{"formula": "anti-Ruddlesden–Popper Ca4As2O", "sg": "I4/mmm", "xc": "DFT-r2SCAN", "incompressibility [GPa]": 62}
{"formula": "Na3BiO4", "sg": "P2/c", "xc": "r2SCAN+rVV10", "incompressibility [GPa]": 72}